{"formula": "Pt2GeSi", "sg": "P21/m", "case": "As substituting for Si, 1 in 8", "xc": "PBEsol", "electronic density of states near the Fermi level (within about 0.4 eV) [states/eV per atom]": 0.281}
{"formula": "Pt3TeSe5", "sg": "P3m1", "case": "neutral Se vacancy (site 1 of 5), 36-atom cell", "xc": "PBE+D3(BJ)", "electronic density of states near the Fermi level (within about 0.4 eV) [states/eV per atom]": 0.318}
{"formula": "HfTaC2", "sg": "P4/mmm", "case": "neutral Hf-on-Ta antisite, 32-atom cell", "xc": "WC", "electronic density of states near the Fermi level (within about 0.4 eV) [states/eV per atom]": 0.232}
{"formula": "B2 IrAl", "xc": "PBEsol", "remark": "doubtful", "electronic density of states near the Fermi level (within about 0.4 eV) [states/eV per atom]": 0.256}
{"formula": "V₃WC₄", "sg": "Pm3̄m, No. 221", "case": "B(C) (next to 6 V), B doping level: 25%", "xc": "r2SCAN", "electronic density of states near the Fermi level (within about 0.4 eV) [states/eV per atom]": 0.493}
{"formula": "Mg₂PtAg", "sg": "P4/mmm, No. 123", "xc": "WC", "electronic density of states near the Fermi level (within about 0.4 eV) [states/eV per atom]": 0.312}
{"formula": "Sn₂GeC", "sg": "P4̄m2, No. 115", "xc": "PBEsol", "electronic density of states near the Fermi level (within about 0.4 eV) [states/eV per atom]": 0.223}
{"formula": "ScTaCo₂", "sg": "P4/mmm, No. 123", "xc": "r2SCAN", "electronic density of states near the Fermi level (within about 0.4 eV) [states/eV per atom]": 0.504, "spin polarization near the Fermi level [%]": 70.70, "highest spin magnetic moment among all atomic sites [Bohr magnetons]": 1.398}
{"formula": "CaBe₂Ge₂", "sg": "P4/nmm, No. 129", "case": "neutral Vac(Be) (4-fold site), periodic cell with 30 atoms", "xc": "PBEsol", "electronic density of states near the Fermi level (within about 0.4 eV) [states/eV per atom]": 0.217}
{"formula": "anti-NiAs-type rhodium monoboride", "case": "S(B), 1/16 substitution", "xc": "PBE", "electronic density of states near the Fermi level (within about 0.4 eV) [states/eV per atom]": 0.224}
{"formula": "GeSi4C", "sg": "P3m1", "case": "As substituting for Ge, under -2% of biaxial strain in the (0001) plane (on the ordered crystal's own axes), 1 in 4", "xc": "PBE", "electronic density of states near the Fermi level (within about 0.4 eV) [states/eV per atom]": 0.175}
{"formula": "Mo₃ReS₈", "sg": "Pmm2, No. 25", "case": "Cl(S) (site 4 of 4), Cl doping level: 12.5%", "xc": "PBE+D3(BJ)", "remark": "doubtful: the average over energy may be far from the value at the Fermi level itself, and can even change the other way", "electronic density of states near the Fermi level (within about 0.4 eV) [states/eV per atom]": 0.440}
{"formula": "rock-salt hafnium nitride", "sg": "Fm3̄m, No. 225", "xc": "WC", "electronic density of states near the Fermi level (within about 0.4 eV) [states/eV per atom]": 0.312}
{"formula": "TiW", "sg": "Cmmm, No. 65", "xc": "PBEsol", "electronic density of states near the Fermi level (within about 0.4 eV) [states/eV per atom]": 1.240}
{"formula": "Hf₂SSe₂Te", "sg": "P3m1, No. 156", "case": "Sb(Te), 1/4 substitution", "xc": "optB88-vdW", "remark": "doubtful: the average over energy may be far from the value at the Fermi level itself, and can even change the other way", "electronic density of states near the Fermi level (within about 0.4 eV) [states/eV per atom]": 0.211}
{"formula": "ordered Hf₀.₂Ti₀.₈N", "sg": "R3̄m, No. 166", "xc": "r2SCAN+rVV10", "electronic density of states near the Fermi level (within about 0.4 eV) [states/eV per atom]": 0.382}
{"formula": "B2 AlRu", "sg": "Pm-3m", "case": "Nb substituting for Al, 25% Nb", "xc": "PBE", "electronic density of states near the Fermi level (within about 0.4 eV) [states/eV per atom]": 0.546}
{"formula": "Ge₂SiC", "sg": "P3m1, No. 156", "case": "Ga(Ge) (next to 1 C), 1/18 substitution", "xc": "GFN1-xTB (tight binding)", "electronic density of states near the Fermi level (within about 0.4 eV) [states/eV per atom]": 0.194}
{"formula": "GeSi₃C", "sg": "P1, No. 1", "case": "S(C) (next to 3 Ge and 1 Si), 1/6 substitution", "xc": "PBEsol", "electronic density of states near the Fermi level (within about 0.4 eV) [states/eV per atom]": 0.144}
{"formula": "Si₃CSn₂", "sg": "P3m1, No. 156", "xc": "PBEsol", "electronic density of states near the Fermi level (within about 0.4 eV) [states/eV per atom]": 0.157}
{"formula": "Ta₂NbWAl₁₂", "sg": "Pmmm, No. 47", "xc": "r2SCAN+SOC", "electronic density of states near the Fermi level (within about 0.4 eV) [states/eV per atom]": 0.213}
{"formula": "SnSi7", "sg": "P3m1", "case": "neutral Sn vacancy, 32-atom cell", "xc": "r2SCAN", "electronic density of states near the Fermi level (within about 0.4 eV) [states/eV per atom]": 0.197}
{"formula": "Zr₃Sn", "sg": "Fm3̄m, No. 225", "xc": "PBEsol", "electronic density of states near the Fermi level (within about 0.4 eV) [states/eV per atom]": 1.181}
{"formula": "Fe₂Pt₃Pd₃", "sg": "P4mm, No. 99", "xc": "PBE", "electronic density of states near the Fermi level (within about 0.4 eV) [states/eV per atom]": 1.068, "spin polarization near the Fermi level [%]": -37.34, "highest spin magnetic moment among all atomic sites [Bohr magnetons]": 3.276}
{"formula": "hP12-tungsten diboride", "xc": "PBEsol+SOC", "electronic density of states near the Fermi level (within about 0.4 eV) [states/eV per atom]": 0.276}
{"formula": "RhCoAl₂", "sg": "P4/mmm, No. 123", "case": "Pd(Rh), Pd doping level: 12.5%", "xc": "PBEsol", "electronic density of states near the Fermi level (within about 0.4 eV) [states/eV per atom]": 0.405, "spin polarization near the Fermi level [%]": 12.82, "M_tot per cell [Bohr magnetons]": 2.195, "highest spin magnetic moment among all atomic sites [Bohr magnetons]": 0.396}
{"formula": "Ti₂PBr", "sg": "P6̄m2, No. 187", "case": "S(Br), S doping level: 11.1%", "xc": "PBE", "remark": "doubtful: the average over energy may be far from the value at the Fermi level itself, and can even change the other way", "electronic density of states near the Fermi level (within about 0.4 eV) [states/eV per atom]": 0.477}
{"formula": "Pd2Si", "sg": "Pnma", "case": "neutral Pd vacancy (4-fold site), 24-atom cell", "xc": "r2SCAN", "electronic density of states near the Fermi level (within about 0.4 eV) [states/eV per atom]": 0.197}
{"formula": "YHfC4", "sg": "Pmmm", "case": "Ca substituting for Y, 25% Ca", "xc": "PW91", "electronic density of states near the Fermi level (within about 0.4 eV) [states/eV per atom]": 0.214}
{"formula": "CrCTe", "sg": "Pmn2₁, No. 31", "case": "N(C), N doping level: 25%", "xc": "RPBE", "electronic density of states near the Fermi level (within about 0.4 eV) [states/eV per atom]": 0.385, "spin polarization near the Fermi level [%]": 66.06, "M_tot per cell [Bohr magnetons]": 9.851, "highest spin magnetic moment among all atomic sites [Bohr magnetons]": 2.798}
{"formula": "ordered Si₂.₅Ge₁.₅C", "sg": "Cm, No. 8", "case": "B(C) (site 1 of 2), 1/6 substitution", "xc": "optB88-vdW", "electronic density of states near the Fermi level (within about 0.4 eV) [states/eV per atom]": 0.136}
{"formula": "ZrV₂Si₆", "sg": "C222, No. 21", "xc": "MS2", "electronic density of states near the Fermi level (within about 0.4 eV) [states/eV per atom]": 0.333}